With HSE06 + SOC, we obtain for holes in Sr3In2P4 (Pnnm) a S (900 K, doping 1e+18 cm⁻³) of 642 μV/K, a S (900 K, doping 1e+19 cm⁻³) of 445 μV/K, a S (900 K, doping 1e+20 cm⁻³) of 256 μV/K and a S (900 K, doping 1e+21 cm⁻³) of 106 μV/K.